| Crystal | Space group | Case | Method | Remark | Result |
|---|---|---|---|---|---|
| monoclinic Ga2O3 | - | Sr_Ga center, on the Ga site with 6 O neighbours at a mean 2.00 Å, net spin 1 μB at charge 0 and 0 μB at charge -1 | hybrid DFT (HSE06) | the same atoms are lower as another defect; the carrier changes its orbital on the way; the host also self-traps holes; from an extrapolated curve; such barriers missed their lab check, and real ones can be far lower | hole capture barrier Eb (classical, CCD, initial charge state q = -1) 0.00 eV |
| c-Si | - | (C_i–Pt_Si) defect complex, net spin 1 μB at charge +1 and 0 μB at charge 0, in a metastable form at charge 0 | DFT (r2SCAN) | the same atoms are lower as another defect; a lower electronic state was found; such barriers missed their lab check, and real ones can be far lower | hole capture barrier Eb (classical, CCD, initial charge state q = 0) 0.07 eV; non-radiative hole-capture barrier by Marcus theory, starting from charge state 0 0.07 eV |
| 3C-GaP | - | Zr_Ga center, net spin 0 μB at charge +1 and 1 μB at charge 0 | DD-r²SCAN | from an extrapolated curve; such barriers missed their lab check, and real ones can be far lower | Eb,n (classical, CC diagram, q = +1 before capture) 2.13 eV |
| monoclinic ZrO2 | P21/c | Tc on Zr's site, net spin 2 μB at charge -3 and 1 μB at charge -4, in a metastable form at charge -3 | hybrid DFT (HSE06) | one charge is never the lowest (negative U); the carrier changes its orbital on the way; one vibration describes it poorly; from an extrapolated curve; such barriers missed their lab check, and real ones can be far lower | Eb,n (classical, CC diagram, q = -3 before capture) 0.47 eV |
| tetragonal SrTiO3 | No. 140 | Tc_Ti center, net spin 1 μB at charge +2 and 2 μB at charge +1 | HISS | depends on the cell's size; may include a distortion of the host itself; from an extrapolated curve; such barriers missed their lab check, and real ones can be far lower | Eb,n (classical, CC diagram, q = +2 before capture) 0.52 eV; hole capture barrier Eb (classical, CCD, initial charge state q = +1) 0.08 eV |
| zinc blende ZnS | - | v_Zn center, net spin 1 μB at charge +1 and 0 μB at charge 0 | hybrid DFT (HSE06) | from an extrapolated curve; such barriers missed their lab check, and real ones can be far lower | hole capture barrier Eb (classical, CCD, initial charge state q = 0) 0.02 eV; non-radiative hole-capture barrier by Marcus theory, starting from charge state 0 0.03 eV |
| wurtzite ZnO | P63mc | N on O's site next to a vacancy of Zn, net spin 2 μB at charge -1 and 1 μB at charge -2 | DD-r²SCAN | one charge is never the lowest (negative U); from an extrapolated curve; such barriers missed their lab check, and real ones can be far lower | hole capture barrier Eb (classical, CCD, initial charge state q = -2) 0.74 eV |
| rutile TiO2 | No. 136 | Pd_Ti center, net spin 2 μB at charge +2 and 1 μB at charge +1 | hybrid DFT (HSE06) | the same atoms are lower as another defect; depends on the cell's size; from an extrapolated curve; such barriers missed their lab check, and real ones can be far lower | Eb,n (classical, CC diagram, q = +2 before capture) 1.48 eV; Marcus electron-capture barrier, q = +2 1.06 eV |
| beta-Si3N4 | No. 176 | (C_N–B_Si) defect complex, on the N site with 3 Si neighbours at a mean 1.73 Å, net spin 0 μB at charge +2 and 1 μB at charge +1 | HISS | such barriers missed their lab check, and real ones can be far lower | hole capture barrier Eb (classical, CCD, initial charge state q = +1) 0.18 eV; non-radiative hole-capture barrier by Marcus theory, starting from charge state +1 0.19 eV |
| tetragonal rutile SnO2 | - | Y_Sn center, net spin 1 μB at charge 0 and 0 μB at charge -1 | HISS | such barriers missed their lab check, and real ones can be far lower | Eb,n (classical, CC diagram, q = 0 before capture) 0.35 eV |
| cubic GaAs | - | (v_Ga–Be_Ga) defect complex, net spin 2 μB at charge -2 and 1 μB at charge -3 | DFT (r2SCAN) | the pair isn't bound at some charges; such barriers missed their lab check, and real ones can be far lower | Eb,n (classical, CC diagram, q = -2 before capture) 0.18 eV; Marcus electron-capture barrier, q = -2 0.31 eV; non-radiative hole-capture barrier by Marcus theory, starting from charge state -3 0.51 eV |
| ordered Hf0.5Zr0.5O2 | No. 7 | C_O center, on the O site with 2 Hf + 2 Zr neighbours at a mean 2.19 Å, net spin 1 μB at charge -1 and 0 μB at charge -2 | HISS | one charge is never the lowest (negative U); the host also self-traps holes; from an extrapolated curve; such barriers missed their lab check, and real ones can be far lower | hole capture barrier Eb (classical, CCD, initial charge state q = -2) 1.62 eV |
| hexagonal La2O3 | - | Cu_La center, net spin 2 μB at charge +2 and 1 μB at charge +1 | DD-r²SCAN | it has rearranged away from the named sites; the same atoms are lower as another defect; the host also self-traps holes; from an extrapolated curve; such barriers missed their lab check, and real ones can be far lower | hole capture barrier Eb (classical, CCD, initial charge state q = +1) 0.00 eV; non-radiative hole-capture barrier by Marcus theory, starting from charge state +1 0.00 eV |
| monoclinic HfO2 | No. 14 | (H_i–v_O) defect complex, on the O site with 3 Hf neighbours at a mean 2.08 Å, net spin 1 μB at charge +2 and 0 μB at charge +1, in a metastable form at charge +2 | HISS | one charge is never the lowest (negative U); the pair isn't bound at some charges; the carrier changes its orbital on the way; the host also self-traps holes; such barriers missed their lab check, and real ones can be far lower | hole capture barrier Eb (classical, CCD, initial charge state q = +1) 0.12 eV; non-radiative hole-capture barrier by Marcus theory, starting from charge state +1 0.09 eV |
| zircon-type HfSiO4 | - | Si_Hf center, net spin 0 μB at charge 0 and 1 μB at charge -1 | DFT (r2SCAN) | from an extrapolated curve; such barriers missed their lab check, and real ones can be far lower | Eb,n (classical, CC diagram, q = 0 before capture) 0.04 eV; Marcus electron-capture barrier, q = 0 0.02 eV |
| wurtzite AlN | No. 186 | Cr_Al center, net spin 4 μB at charge -1 and 5 μB at charge -2 | DD-r²SCAN | such barriers missed their lab check, and real ones can be far lower | Eb,n (classical, CC diagram, q = -1 before capture) 0.02 eV; Marcus electron-capture barrier, q = -1 0.01 eV |
| bixbyite In2O3 | - | (O_i–H_i) defect complex, net spin 0 μB at charge +1 and 1 μB at charge 0, in a metastable form at charge +1 | HISS | a lower electronic state was found; one charge is never the lowest (negative U); one vibration describes it poorly; the host also self-traps holes; such barriers missed their lab check, and real ones can be far lower | hole capture barrier Eb (classical, CCD, initial charge state q = 0) 0.41 eV |
| cubic Y2O3 | - | vanadium atom occupying an Y lattice site, on the Y site with 6 O neighbours at a mean 2.28 Å, net spin 2 μB at charge 0 and 3 μB at charge -1 | HISS | the host also self-traps holes; such barriers missed their lab check, and real ones can be far lower | hole capture barrier Eb (classical, CCD, initial charge state q = -1) 1.77 eV; non-radiative hole-capture barrier by Marcus theory, starting from charge state -1 1.74 eV |
| α-quartz SiO2 | P3221 | P on Si's site next to interstitial O, net spin 0 μB at charge +1 and 1 μB at charge 0, in a metastable form at charge 0 | HISS | a lower electronic state was found; one vibration describes it poorly; from an extrapolated curve; such barriers missed their lab check, and real ones can be far lower | Eb,n (classical, CC diagram, q = +1 before capture) 0.00 eV; Marcus electron-capture barrier, q = +1 0.01 eV; non-radiative hole-capture barrier by Marcus theory, starting from charge state 0 0.12 eV |
| wurtzite GaN | - | (H_i–Mn_Ga) defect complex, net spin 4 μB at charge +1 and 5 μB at charge 0 | hybrid DFT (HSE06) | from an extrapolated curve; such barriers missed their lab check, and real ones can be far lower | hole capture barrier Eb (classical, CCD, initial charge state q = 0) 0.07 eV |
| 4H-SiC | P63mc | F on C's site next to a vacancy of C, on the quasi-cubic site of C and the quasi-cubic site of C, net spin 0 μB at charge +3 and 1 μB at charge +2, in a metastable form at charge +3 | DFT (r2SCAN) | from an extrapolated curve; such barriers missed their lab check, and real ones can be far lower | Eb,n (classical, CC diagram, q = +3 before capture) 1.13 eV |
| BN | F-43m | Zn on B's site, net spin 1 μB at charge 0 and 0 μB at charge -1 | DFT (r2SCAN) | from an extrapolated curve; such barriers missed their lab check, and real ones can be far lower | hole capture barrier Eb (classical, CCD, initial charge state q = -1) 0.16 eV |